Calculated properties

| compound | symmetry | system | theory | remark | result |
|---|---|---|---|---|---|
| transition state of the gas-phase protolysis Co(Me-amd)2 + N2H4 → Co(Me-amd)(NH2NH) + HMe-amd | - | quartet path; HMe-amd: N,N'-dimethylacetamidine, Me-amd: N,N'-dimethylacetamidinate | ωB97X-D3(BJ) | - | d(H–N) of the forming bond 1.24 Å; Mayer bond index for the forming H-N bond 0.51 |
| In-Ga-O in the amorphous phase (In:Ga at. ratio 1:2) | - | H atom (neighbours Ga at 1.72 Å (which has 4 O), In at 2.01 Å (5 O); nearest O at 2.52 and 2.53 Å) at an O vacancy holding one H (charge +1; as H on metal; the missing O was bonded to 1 In and 2 Ga; nearest metals Ga at 1.9 Å, In at 2.3 Å, Ga at 2.5 Å, Ga at 2.8 Å and Ga at 3.5 Å) | HSE06 on r²SCAN geometries | such values missed their lab check, which had only other elements; a learned potential made the glass | ²H QCC (C_Q) 0.055 MHz; η (EFG) 0.23 |
| wurtzite AlN | P63mc | Hf on Al's site next to Y on Al's site, charge -1, spin 1, about Cs symmetry, nucleus: Y with 5 N at 2.18 to 2.97 Å, part of the defect, 2.92 Å from the atom with the most spin | r²SCAN on HSE06 geometries | - | Voronoi atomic spin population ρ 0.354 electrons |
| Ca-doped rock-salt BaO (1 Ca replacing Ba in 16 formula units) | - | space group R3m, zero stress, pseudocubic axes with a ≤ b ≤ c | DFT-PBEsol | the same calculation in PBEsol on the r2SCAN+rVV10 structure missed its lab check | electronic dielectric constant along a 4.28; ε<sub>∞</sub> along b 4.28; clamped-ion dielectric constant in the c direction 4.28 |
| gas-phase TS for protolytic formation of Al(CH<sub>3</sub>)<sub>2</sub>(PH<sub>2</sub>) from AlH(CH<sub>3</sub>)<sub>2</sub> and PH<sub>3</sub> with release of H<sub>2</sub> | - | singlet PES | ωB97X-D3(BJ) | - | r_Al–H (breaking bond) 1.72 Å; breaking-bond Al-H MBO 0.54; r_H–P (breaking bond) 1.77 Å; breaking-bond H-P MBO 0.41; d(Al–P) of the forming bond 2.49 Å; Mayer bond index for the forming Al-P bond 0.59 |
| Si(001)–Si<sub>4</sub>O<sub>5</sub>N<sub>2</sub> interface | - | O atom (bonded to 2 Si at 1.61 to 1.68 Å with an angle of 119°; 3.2 Å from the defect's centre; 0.6 Å into the Si from the interface) at a Si dangling bond (backed by three Si, a model of the Pb1 centre) with P in place of the Si (charge 0; 0.9 Å into the Si from the interface) in a stack | HSE06 ΔSCF | atoms' shifts narrowly missed their lab check; one small model of the interface; includes this model's interface dipole | O 1s binding energy shift relative to the average inside the defect-free amorphous Si<sub>4</sub>O<sub>5</sub>N<sub>2</sub> -1.32 eV |
| polar orthorhombic (Pca21) HfO<sub>2</sub> with Nd on 6.25% of the cation sites and compensating vacancies on 1.56% of the O sites | - | (111) epitaxial film, 0% biaxial strain, alloy modeled by one Hf<sub>30</sub>Nd<sub>2</sub>O<sub>63</sub> SQS, polarization reversal of 32 formula units along the lowest path found without constraints | HSE06 on r²SCAN+rVV10 geometries | not checked against measurements | energy barrier for polarization reversal 57.6 meV per formula unit |
| Ga-Zn-O in the amorphous phase (Ga:Zn at. ratio 5:1) | - | Ga atom (bonded to 4 O; 2.42 Å from the defect) at interstitial H (charge -1; as a hydroxyl; nearest metals Ga at 2.3 Å, Ga at 2.4 Å, Ga at 2.6 Å, Zn at 2.7 Å and Ga at 3.1 Å) | LAK on r²SCAN geometries | such values missed their lab check; a learned potential made the glass; metals trap two of the electrons | gallium-71 quadrupolar coupling C_Q 9.1 MHz |
| ScCp2 adsorbed on Sc/Si-terminated ScSi(010) (axes c < a < b) | - | - | rev-vdW-DF2 | - | minimum adsorbate–surface Sc–Si distance 2.79 Å; shortest Sc-Sc bond length at the adsorbate/surface interface 3.53 Å; minimum adsorbate–surface C–Sc distance 2.58 Å; minimum adsorbate–surface H–Sc distance 2.18 Å; longest intra-adsorbate Sc-C bond length 2.55 Å; length of the longest C-C bond within the adsorbed species 1.46 Å |
| a Si vacancy near the interface of nitrided SiO2 on the polar faces of 4H-SiC | - | 3.8 Å into the 4H-SiC from interface 2, the C face, (000-1), of 4H-SiC against nitrided SiO2, at a site bonded to 4 C | HISS | one site in one model; the defect moves or rebonds away from this site; its rebonding leaves an atom further out short of a bond; the same calculation in HSE06 missed its lab check | +2/+1 CTL referenced to the 4H-SiC VBM 1.37 eV; +1/-1 CTL referenced to the 4H-SiC VBM 2.22 eV |
| uncovered (0001) face of cobalt | - | band of the Mo-O stretch of O bonded to two Co and Mo (one mode per cell) at the reacting site after the step MoO2Cl2 → MoOCl2* + O*, cell area 0.8 nm² | DFT-PBEsol | such values missed their lab check in r2SCAN+rVV10; the product may have lower forms | harmonic frequency 673 cm-1 |
| Al<sub>0.25</sub>Ga<sub>0.75</sub>N grown pseudomorphically on GaN(0001) | - | N vacancy (charge -1; 1.6 Å into the GaN from the interface at the Ga face (0001) of GaN; nearest its centre are Ga at 1.8 Å, Ga at 1.8 Å and Ga at 1.8 Å) in a stack | PBEsol on HSE06 geometries | atoms' shifts narrowly missed their lab check; one small model of the interface; the alloy is an ordered stand-in | change in N 1s binding energy on introducing the defect (initial-state model, 2-atom average for the lower-valued of 2 kinds of site 3.3 Å from the defect centre) -0.53 eV; initial-state contribution to the defect-induced N 1s binding-energy shift ΔE<sub>B</sub>, averaged over 2 atoms 3.3 Å from the defect center (algebraically higher of 2 distinct shifts at that distance) -0.46 eV; initial-state N 1s binding energy shift due to the defect, for a single atom 3.4 Å from the defect centre -0.62 eV |
| Ta<sub>2</sub>O<sub>5</sub> (amorphous) | - | reaction Ta-O + HCl → Ta-Cl + H-O of one molecule with one Ta-O bond, minimum from a search over such bonds | rev-vdW-DF2 on r²SCAN+rVV10 geometries | the same calculation in r2SCAN+rVV10 missed its lab check on reaction energies; a learned potential made the glass; the search is unsure in glasses with a metal; the attacked bond doesn't fully break | reaction energy relative to the gas-phase molecule and the pristine glass (negative = exothermic) -0.81 eV |
| SiH2I2 adsorbed on Ru/Si-terminated CsCl-type RuSi(110) precovered with 5.1 I per nm² | - | 0.97 nm² cell | RPBE//rev-vdW-DF2 | the same calculation in rev-vdW-DF2 missed its lab check on clean surfaces; it may split as it lands; it binds differently on the clean surface | ΔE<sub>ads</sub> relative to the clean surface (positive = weaker adsorption) 1.75 eV |
| zinc-blende-type AlN alloyed with Zn and Ge at cation fractions of 16.7% and 16.7%, respectively | - | zero stress, one Al<sub>32</sub>Zn<sub>8</sub>Ge<sub>8</sub>N<sub>48</sub> special quasirandom structure (SQS) | DFT-PBEsol | not checked against measurements | unit-cell edge length a 4.417 Å |
| chlorinated α-Al<sub>2</sub>O<sub>3</sub>(0001) (terminal Cl: 5.1 nm⁻², bridging OH: 5.1 nm⁻²) | - | etch step *AlCl + *O + HF(g) + HF(g) → *AlCl-F + *O-H + HF(g) (HF splitting its H-F bond over AlCl and O, with a second HF as the proton's relay), 1.37 nm² surface cell | RPBE//r²SCAN+rVV10 | not checked against measurements; a higher saddle may lie on the way; the saddle covers only a later part of the step | E<sub>act</sub> (adsorbed reactants → TS) 0.35 eV |
| the reactant complex of the gas-phase ligand exchange Cu(dmap)2 + SiH3N(CH3)2 → Cu(N(CH3)2)(dmap) + SiH3OCH(CH2N(CH3)2)(CH3) | - | doublet; dmap: 1-dimethylamino-2-propoxide | PBE0-D3(BJ)//ωB97X-D3(BJ) | not checked against measurements | ΔH(298 K) relative to separated reactants -24.1 kJ/mol |
| rhombohedral AlLaO<sub>3</sub> | - | zinc in an interstitial position, lowest-energy state along the hop path | DFT-HSE06 | rough, as the host's stress is far from linear; not checked against measurements | V<sub>rel</sub> (q = +2, E<sub>F</sub> = VBM) 17.8 Å^3; V<sub>rel</sub> (q = +2, E<sub>F</sub> = CBM) 14.9 Å^3 |
| single Cr adatom, θ-TaN(0001) with full NH coverage in place of the next N | - | - | transition-state theory on RPBE | the same calculation in r2SCAN+rVV10 missed its lab check on barriers; the saddle is unconfirmed; an idealized termination; the prefactor is assumed, and may be tenfold off | rate constant k<sub>hop</sub>(25 °C) per path, easiest direction 4.2e-07 s⁻¹; rate constant k<sub>hop</sub>(100 °C) per path, easiest direction 0.0038 s⁻¹; rate constant k<sub>hop</sub>(250 °C) per path, easiest direction 130 s⁻¹; rate constant k<sub>hop</sub>(400 °C) per path, easiest direction 45000 s⁻¹ |
| anatase O<sub>2</sub>Ti | - | scandium dopant on a titanium site, charge 0, spin 1/2, about C2v symmetry, nucleus: O with 2 Ti at 2.09 Å and 1 Sc at 2.24 Å, with the most spin | DFT-HSE06 | a lower, rearranged state exists | a<sub>iso</sub>(¹⁷O) -48.9 MHz; anisotropic ¹⁷O hyperfine coupling constant b (A∥ = a + 2b) -129 MHz; electric quadrupole interaction constant eQV_zz/h of O-17 -14.5 MHz; quadrupole asymmetry parameter 0.26; Voronoi atomic spin population ρ 0.883 electrons; s-orbital spin population in the atom's PAW sphere 0.013 electrons |
| clean Mo(110) single-crystal surface | - | ordered monolayer of the carboxylic acid C7H5F9O2 (R-COOH → RCOO* + ½ H2, R = 1H,1H,2H,2H-perfluorohexyl), 2.86 molecules/nm², 1 per cell | rev-vdW-DF2 | not checked against measurements | work function of the surface without the monolayer 4.83 eV |
| the reaction Si2H6* + Cl* → SiH3SiH2* + HCl* on Si-terminated TaSi2(10-12) precovered with 9.2 Cl per nm² | - | 1.53 nm² cell | harmonic transition-state theory on RPBE//rev-vdW-DF2 | the surface itself rearranges; the layer rearranges into a lower form than its reference; it may split as it lands; the layer rearranges into a higher form than its reference, and a lower one may exist; an adsorbed state may be short-lived; the layer has a lower arrangement that the search missed; the barrier may be too high, as the path starts above the reactants' lowest state; may include a further rebuilding of the surface; the layer is metastable | log10 of the site-normalized forward rate constant in s⁻¹ at unit coverages, 200 °C -25.2; log10 of the site-normalized forward rate constant in s⁻¹ at unit coverages, 300 °C -18.8; log10 of the site-normalized forward rate constant in s⁻¹ at unit coverages, 400 °C -14.3 |
| fluorinated m-HfO<sub>2</sub>(001) with 7.6 bridging F/nm² | - | C atom (bonded to 3 H and Si; one of 3 alike) of intact adsorbed SiMe3Cl, adsorbate coverage of 0.95 per nm² | r²SCAN on r²SCAN+rVV10 geometries | one of several forms of this termination; the surface is metastable, as it has a lower form; at best metastable, as a reacted form is lower | Bader effective charge of carbon in the ground state -0.85 e; Bader charge on C in the core-hole state, including the charge of the hole -1.45 e; Bader electrons gained by the adsorbate upon core-hole creation (overestimates the charge transfer) 0.07; range of initial-state C 1s core-level shifts among like atoms (max − min) 0.16 eV |
| ordered ZnSe<sub>0.25</sub>S<sub>0.75</sub> | P-43m | tungsten dopant on a zinc site, ordered alloy | DD-RSH-CAM | - | zero-phonon transition energy for electron capture by the q = +2 defect 1.99 eV; relaxation energy for electron capture in charge state +2 0.46 eV; mean phonon energy E<sub>ph</sub> for capture of an electron by the +2 charge state 33 meV; HR factor S, lower limit (e⁻ capture, charge state +2) 14.2; classical barrier for nonradiative electron capture in the +2 charge state 1.26 eV; vertical emission energy for radiative electron capture by the +2 state 1.53 eV |